First-principles data

Pb3Sn3S4Se2 (P3m1), +1% uniaxial deformation along [0001] / vdW-DF3-opt2 / computed lowest direct bandgap 0.283 eV
ordered SnS1.5Se0.5 (C2/m) / HSE06+D3(BJ) / computed lowest direct bandgap 1.521 eV
3R-MoSe2 (R3m), +2.4% (0001) biaxial strain / DFT-LDA / computed lowest direct bandgap 1.350 eV [observed: unstrained MoSe2 (P63/mmc): smallest direct gap 1.57 eV (300 K, A exciton transition energy, exciton binding not added)]
TiRhAs (F-43m) / DFT-LDA / computed lowest direct bandgap 1.751 eV
Rb2HfCl2I4 (C2/m), +1% uniaxial deformation along [100] / GGA-PBEsol / computed lowest direct bandgap 2.308 eV
LaTeO3F (P-1), +1% uniaxial strain along [100], other dimensions held / HSE / computed lowest direct bandgap 5.179 eV
CaBi2ZrO6 (R-3) / GGA-PBEsol / computed lowest direct bandgap 2.618 eV
CuCdAlS3 (Cm), -2% (001) biaxial strain / PBEsol+U / computed lowest direct bandgap 1.266 eV
BiSb3P4S4 (P1) / TASK / computed lowest direct bandgap 1.820 eV
Cs2TlGaCl6 (Fm-3m) / HSE / computed lowest direct bandgap 4.100 eV
tetragonal rutile SnO2, +0.75% (100) biaxial strain / HSE / computed lowest direct bandgap 2.705 eV [observed: unstrained SnO2 (rutile, P42/mnm): band gap 3.5 eV]
Tl3Cd2Cl7 (I4/mmm) / HSE / computed lowest direct bandgap 3.949 eV